Y$_{2}$Al$_{3}$Si$_{2}$ in #12 | GGA-PBEsol | Debye temperature from elastic constants: 520.0 K
Hf$_{4}$Pt$_{3}$Au in #6 | GGA-PBEsol | Debye temperature from elastic constants: 231.0 K
CdAuF$_{5}$ in #2, using the CaAuF$_{5}$ cell parameters | HSE06 | Debye temperature from elastic constants: 176.9 K
La$_{2}$CoPtC in #123, using the La$_{2}$CoAuC cell parameters | r²SCAN | Debye temperature from elastic constants: 242.2 K
Lu4AlSiNO8 in P21/c | r²SCAN | Debye temperature from elastic constants: 432.2 K
RbMg$_{4}$Sb$_{3}$ in #123 | GGA-PBEsol | Debye temperature from elastic constants: 193.7 K
Ge$_{3}$SiC in #8 | SevenNet-l3i5 (machine-learned potential) | Debye temperature from elastic constants: 328.0 K
GaAlPSb in P-4m2 | GGA-PBEsol | Debye temperature from elastic constants: 337.7 K | reciprocal of the direction-averaged inverse hole effective mass: 0.152 mₑ
Cd$_{3}$Be$_{2}$S$_{5}$ in #44, using the Cd$_{3}$Be$_{2}$Se$_{5}$ cell parameters | GGA-PBEsol | Debye temperature from elastic constants: 304.8 K
ordered Mg$_{0.5}$Cd$_{0.5}$Se in #123 | LDA | Debye temperature from elastic constants: 309.6 K
TaRu$_{3}$ in #139, using the TaAl$_{3}$ cell parameters | r²SCAN | Debye temperature from elastic constants: 372.3 K
ordered Na$_{0.5}$Li$_{0.5}$TaS$_{2}$ in #164 | rVV10 | Debye temperature from elastic constants: 378.3 K
ordered LiGaSe$_{1.5}$Te$_{0.5}$ in #5, using the Li$_{2}$Ga$_{2}$S$_{3}$Te cell parameters | GGA-PBEsol | Debye temperature from elastic constants: 202.2 K
Al$_{6}$Sb$_{5}$As in #8 | PET-MAD-S 1.6 (machine-learned potential) | Debye temperature from elastic constants: 287.2 K
ordered Li$_{3}$As$_{0.5}$Sb$_{0.5}$ in #187 | GGA-PBEsol | Debye temperature from elastic constants: 392.0 K
CeNi in #221 | MACE-MPA-0 (machine-learned potential) | Debye temperature from elastic constants: 166.8 K
Mg$_{3}$Zn$_{3}$Se$_{4}$Te$_{2}$ in #156 | GGA-PBEsol | Debye temperature from elastic constants: 224.8 K
Ti2HfMoC4 in C2/m | r²SCAN | Debye temperature from elastic constants: 744.3 K
BaCdO$_{2}$ in #123 | GGA-PBEsol | Debye temperature from elastic constants: 311.3 K
ordered YSc$_{0.5}$Ga$_{0.5}$N$_{2}$ in #65, using the Y$_{2}$ScInN$_{4}$ cell parameters | GGA-PBEsol | Debye temperature from elastic constants: 499.3 K
ordered Mg$_{0.2}$Cd$_{0.8}$S$_{0.2}$Te$_{0.8}$ in #119 | r²SCAN | Debye temperature from elastic constants: 174.8 K
PtSeTe in #12 | r²SCAN+rVV10 | Debye temperature from elastic constants: 209.5 K
InZrN2 in P4/mmm, on the lattice of YZrN2 | r²SCAN | Debye temperature from elastic constants: 442.3 K
TaNiSi$_{2}$ in #63, using the ZrNiSi$_{2}$ cell parameters | GGA-PBEsol | Debye temperature from elastic constants: 323.0 K